compound  symmetry  theory  hole Fröhlich coupling constant α  Eb of the large hole polaron [meV]  hole large-polaron effective mass [m₀]  mode-averaged longitudinal polar-optical phonon energy [meV]  clamped-ion dielectric constant ε∞ for polaron modeling  static dielectric constant used in the polaron calculation
CrZn3N4  #31  r2SCAN meta-GGA  0.82  57.4  1.205  69  8.76  17.0